r2SCAN gives a Zn atom (bonded to 5 O; 3.52 Å from the defect) at an O vacancy holding one H (charge -1; as H on metal; the missing O was bonded to 1 Ga and 2 Zn; nearest metals Zn at 1.2 Å, Zn at 1.8 Å, Ga at 1.9 Å, Zn at 3.3 Å and Ga at 3.8 Å) in amorphous InGaZnO4 of low density (5.53 g/cm³) (remark: such values missed their lab check; a learned potential made the glass; it may ionize in a larger cell; metals trap two of the electrons, and in HSE06 such forms are almost never as stable as charge +1) a C_Q (e²qQ/h) of ⁶⁷Zn of 8.1 MHz and a quadrupolar asymmetry of 0.78.
r²SCAN with semicore states gives a Zn atom (bonded to 4 O at 1.86 to 2.28 Å) in a-Ga-Zn-O (cation ratio Ga:Zn = 1:2) (quenched sample no. 3, free of defects) (remark: such values missed their lab check; a learned potential made the glass) a C_Q (e²qQ/h) of ⁶⁷Zn of 37.6 MHz.